LaMg2Bi3 (Pmc21, No. 26) | r2SCAN+rVV10 | plasma frequency 1.03 eV | rms Fermi velocity 3.31 ×10⁵ m/s | resistivity times mean free path 170 ×10⁻¹⁶ Ω m² | lowest plasma frequency 0.75 eV | highest plasma frequency 1.39 eV | resistivity times mean free path along best axis 106 ×10⁻¹⁶ Ω m²
Ti3Mn2RuSi3 (Amm2, No. 38) | r2SCAN meta-GGA | states at the Fermi level 0.48 per eV per atom
V3Rh3Ir2 (Immm, No. 71) | r2SCAN meta-GGA | reflectance (450 nm) 68 % | reflectance (550 nm) 67 % | reflectance (633 nm) 67 % | reflectance (650 nm) 67 %
C8H4O8Pb2 (P-1, No. 2) | r2SCAN+rVV10 | mean electron mass 2.20 m_e
InF3 (Pnma, No. 62) | r2SCAN meta-GGA | gap slope with pressure 52.7 meV/GPa | calculated gap slope with log volume -0.92 eV | calculated least direct gap slope with log volume -1.21 eV | hydrostatic bulk modulus 17.4 GPa
Ba3LaRuIrO9 (P63mc) | r2SCAN meta-GGA | distance to the next valence band of its spin 0.00 eV
C20H20Cl2N4PtS4 (P-1, No. 2) | r2SCAN+rVV10 | cohesive energy with spin-orbit coupling 4.82 eV/atom
Ru4Pt3 (I4/mmm, No. 139) | r2SCAN meta-GGA | elastic constant (C11) 608 GPa | elastic constant (C12) 109 GPa | elastic constant (C13) 203 GPa | elastic constant (C33) 472 GPa | elastic constant (C44) 148 GPa | elastic constant (C66) 130 GPa
C2H7GdO8S (P-1, No. 2) | r2SCAN+rVV10 | hole mass (at 13° from a) 13 m_e | hole mass (at 15° from c) 33 m_e
Fe7(P6TeO24)(PO4)6 (P1, No. 1) | r2SCAN+U | mean Bader charge (Fe) 2.10 e | mean Bader charge (P) 3.90 e | mean Bader charge (Te) 3.66 e | mean Bader charge (O) -1.36 e
CmIrO4 (P21/c, No. 14) | r2SCAN meta-GGA | sizes of spin moments (with spin-orbit coupling, Cm) 5.99 μB | sizes of spin moments (with spin-orbit coupling, Ir) 0.60 μB | net spin moment (with spin-orbit coupling) 5.13 μB per formula unit
ordered CaGa0.8Al0.2 (P4/mmm, No. 123) | r2SCAN meta-GGA | states at the Fermi level per eV per atom of its element (Ca 3d) 0.30 | states at the Fermi level per eV per atom of its element (Ga 4s) 0.041 | states at the Fermi level per eV per atom of its element (Ga 4p) 0.49 | states at the Fermi level per eV per atom of its element (Al 3p) 0.47